Simulation summary

Calculations on Mg-doped, O-deficient tetragonal ZrO$_{2}$ (P42/nmc) with Mg on 3.12% of cation sites and compensating vacancies on 1.56% of O sites (Zr$_{31}$MgO$_{63}$ SQS supercell, one configuration, matched to the polar phase's (001) plane at -1% biaxial strain, own lowest-energy orientation) with r²SCAN+rVV10 (remark: not checked against measurements) yield a mean optical permittivity of 5.03.